{"compound": "gas-phase negative ion formation via e⁻ + BH3(OH2) → BH2(OH2) + H⁻", "method": "B2GP-PLYP-D3(BJ)//ωB97X-D3(BJ)", "remark": "not checked against measurements", "reaction threshold energy from thermochemistry at 0 K [eV]": 3.80}